First-principles data

Task: estimate the r2SCAN, against HSE06's band edges result for an aluminum interstitial defect (Al(i)) in BeZn3S4 (space group R3m, No. 160).
Answer: donor energy level below the bottom of the conduction band 1.11 eV, acceptor ionisation energy (EA − EV) 2.71 eV and distance of the deepest charge transition level from the closer band edge 1.69 eV

Task: estimate the the study of a defect (r2SCAN+rVV10, against HSE06's band edges) result for Ge on As's site in As2O3 (space group P21).
Answer: ΔEf of the defect at midgap under optimal growth conditions for its formation 1.23 eV

Q: What does HSE06 give for Sn2SeS (space group Pmc21, No. 26)?
A: The theoretical Eg is 0.89 eV.

Q: What does r2SCAN give for Sc7GeS5 (space group Cmcm)?
A: The heat of formation is -1.81 eV/atom.

Q: What does r2SCAN give for the HfBiSrKO6(311) surface (space group F-43m, No. 216) (remark: may be polar)?
A: The γ_surf is 1.16 J m-2.

Task: estimate the r2SCAN+U+rVV10 result for Cu7RuV8O32 (space group P1).
Answer: compression modulus 98 GPa

Q: What does r2SCAN give for PdNi3Ge4 (space group P21/m, No. 11)?
A: The average volume per atom is 14.0 Å^3/atom.

Task: estimate the r2SCAN+rVV10 result for ZnCdSe2 (space group P-4m2, No. 115).
Answer: Wulff shape elongation 1, degree of flatness of the equilibrium particle shape 1.01, relative area of the most exposed facet family in the Wulff construction 66 %, ⟨γ⟩_Wulff 0.50 J m-2, formation energy of a 5 nm nanoparticle -0.659 eV/atom and Wulff shape sphericity Ψ 0.92

Q: What does r2SCAN give for the V3SeCl7(01-12) surface (space group P3m1, No. 156) (remark: may be polar)?
A: The γ_surf is 0.19 J m-2.

Q: What does RPBE give for the (112) surface of TmCuGa3 (space group I4mm) (remark: on the Ga side of (112), next to Ga and Tm)?
A: The RPBE energy barrier for dissociative chemisorption of N2(g) is 2.14 eV.

Task: estimate the r2SCAN result for Be8NiSi7As12P4 (space group P1, No. 1) (remark: the magnetic order is undecided).
Answer: net spin moment 0.04 μB/atom

Q: What does r2SCAN give for AuCu3-type Tl3Y?
A: The compression modulus is 54 GPa.

Q: What does r2SCAN+rVV10 give for MnCr2O4 (space group Fd-3m)?
A: The heat of formation is -2.39 eV/atom.

Q: What does HSE06 give for Mg3SeS2 (space group Cc, No. 9)?
A: The net spin moment is 0.00 μB/atom.

Q: What does r2SCAN give for the Pt3Si(011) surface (space group Pnma, No. 62)?
A: The γ_surf is 1.50 J m-2.

Task: estimate the r2SCAN+rVV10, against HSE06's band edges result for V on Cu's site in Cu2InAlTe4 (space group I-4).
Answer: donor energy level below the bottom of the conduction band 0.45 eV, distance of the deepest charge transition level from the closer band edge 0.45 eV, defect emission peak energy 0.91 eV and classical energy barrier to non-radiative capture at the defect 1.08 eV

Task: estimate the r2SCAN result for Fe21Al2B6 (space group Fm-3m).
Answer: heat of formation -0.16 eV/atom

Q: What does r2SCAN give for HfFeSi (space group Pnma)?
A: The volumetric mass density is 9.75 g/cm³, the E_hull (compound itself excluded from the hull) is -60 meV/atom, the crystal binding energy relative to isolated atoms is 5.92 eV/atom and the density of states at the Fermi level is 0.21 per eV per atom.

Q: What does GW (G0W0 from r2SCAN) give for Sr2Zr7O16 (space group R-3) (start: r²SCAN)?
A: The theoretical Eg is 6.13 eV.

Task: estimate the HSE06 result for SmBi2O4Br (space group P4/mmm) (remark: 4f levels left out).
Answer: theoretical minimum direct band gap 2.79 eV and theoretical band-gap energy (incl. SOC) 1.98 eV

Task: estimate the r2SCAN+rVV10 result for the AlSc3Si2(112) surface (space group Immm, No. 71).
Answer: γ_surf 1.51 J m-2

Task: estimate the HSE06 result for Hg2MgTe3 (space group Cc, No. 9).
Answer: theoretical minimum direct band gap 1.05 eV

Q: What does PBEsol give for Hf5Ge3 (space group P63/mcm, No. 193)?
A: The shear modulus μ is 81 GPa and the modulus of elasticity is 205 GPa.

Q: What does r2SCAN give for the SnZnAg2S4(103) surface (space group I-4, No. 82)?
A: The γ_surf is 0.54 J m-2.